Computed values

According to r2SCAN, Hf2N3Sc2 [#12] has an electrons per atom (filled shells, Sc 3d) of 1.7, a band centre from the Fermi level (filled shells, Sc 3d) of -3.01 eV, an electrons per atom (filled shells, Hf 5d) of 2.5, a band centre from the Fermi level (filled shells, Hf 5d) of -3.19 eV, an electrons per atom (filled shells, N 2p) of 4.2 and a band centre from the Fermi level (filled shells, N 2p) of -4.77 eV.
At the r2SCAN level, AgB3Ir4 [#47] shows a states at Fermi level with spin-orbit coupling of 0.35 per eV per atom.
At the r2SCAN level, CdGeIrO6 [#163] shows a volume of 11.8 Å³ per atom.
At the r2SCAN level, CuZn5 [#38] shows an interband ε2 (0.5 eV) of 59, an interband ε2 (0.75 eV) of 18, an interband ε2 (1 eV) of 7.1, an interband ε2 (1.25 eV) of 5.8, an interband ε2 (1.5 eV) of 14 and an interband ε2 (2 eV) of 44.